Calculated properties

When the recoil ejection of AlF from the surface of initially adsorbate-free Al(110) slab with F added at an areal density of 8.9 nm⁻² (kick along the outward normal to the group AlF as a whole with ligands that it shared with its neighbours, which has 7 Al-Al and 1 F-Al bonds to the surface and whose Al lies 4.31 Å below the highest atom, 0.90 nm² cell at 0 K, one trajectory after a recoil of 6.032 eV) is calculated with r2SCAN molecular dynamics, the restoring force on AlF at 206.67 fs is 0.27 eV/Å, the restoring force on AlF at 321.09 fs is -0.01 eV/Å, the restoring force on AlF at 422.43 fs is -0.28 eV/Å, the restoring force on AlF at 474.73 fs is -0.22 eV/Å, the restoring force on AlF at 517.23 fs is -0.08 eV/Å and the restoring force on AlF at 559.73 fs is -0.42 eV/Å.